First-principles data

* 4H-SiC in P63mc, interstitial Ag, 4H polytype, charge 0, spin 1/2, about Cs symmetry, nucleus: Si with 4 C at 1.87 to 1.90 Å and 1 Si at 2.55 Å, 2.55 Å from the atom with the most spin, mean of 2 alike: PBEsol on HSE06 geometries (remark: this charge is never the stable one) integrated spin magnetization in the atom's Voronoi volume 0.036 electrons
* ordered Hf$_{0.5}$Zr$_{0.5}$O$_{2}$ in Pc, monoclinic, H$_\text{i}$-La$_\text{Zr}$, polar orthorhombic phase, Hf and Zr in alternate (001) planes, charge -1, spin 1/2, about C1 symmetry, nucleus: La with 8 O at 2.21 to 2.93 Å and 1 H at 2.94 Å, part of the defect, 4.03 Å from the atom with the most spin: DD-PBE0 on HSE06 geometries (remark: this charge is never the stable one) integrated spin magnetization in the atom's Voronoi volume 0.002 electrons
* wurtzite aluminum nitride, Y$_\text{Al}$-Ca$_\text{Al}$, charge +1, spin 1, about Cs symmetry, nucleus: N with 4 Al at 1.85 to 1.90 Å, 2.79 Å from the atom with the most spin, mean of 2 alike: r2SCAN on HSE06 geometries integrated spin magnetization in the atom's Voronoi volume 0.069 electrons
* baddeleyite-type hafnium oxide, W$_\text{Hf}$-Ca$_\text{Hf}$, charge +1, spin 1/2, about C1 symmetry, nucleus: Hf with 7 O at 2.05 to 2.26 Å, 3.78 Å from the atom with the most spin: PBEsol on HSE06 geometries (remark: this charge is never the stable one) integrated spin magnetization in the atom's Voronoi volume -0.002 electrons
* β-silicon nitride in P6$_{3}$/m, hexagonal, Tc$_\text{Si}$, charge +1, spin 1, about Cs symmetry, nucleus: Si with 4 N at 1.72 to 1.75 Å, 3.09 Å from the atom with the most spin, mean of 2 alike: PBEsol on HSE06 geometries integrated spin magnetization in the atom's Voronoi volume 0.014 electrons
* alpha-alumina in R$\bar{3}$c, rhombohedral, Ge$_\text{Al}$-Ca$_\text{Al}$, charge +1, spin 1/2, about C1 symmetry, nucleus: Al with 6 O at 1.80 to 2.01 Å, 1.99 Å from the atom with the most spin: PBEsol on HSE06 geometries integrated spin magnetization in the atom's Voronoi volume -0.005 electrons
* silicon-I, Te$_\text{Si}$-Al$_\text{Si}$, charge 0, spin 1/2, about C3v symmetry, nucleus: Si with 4 Si at 2.36 Å, 4.26 Å from the atom with the most spin, mean of 3 alike: HSE06 (remark: the cell is far too small for this state) integrated spin magnetization in the atom's Voronoi volume 0.003 electrons, PAW-sphere s spin population of the atom 0.001 electrons
* hexagonal La2O3 in P-3m1, F on O's site next to Zr on La's site, charge -1, spin 1/2, on the O site with 6 La at a mean 2.73 Å, about C1 symmetry, nucleus: La with 7 O at 2.31 to 2.74 Å, 3.85 Å from the atom with the most spin: PBEsol on HSE06 geometries (remark: the cell is far too small for this state) integrated spin magnetization in the atom's Voronoi volume 0.006 electrons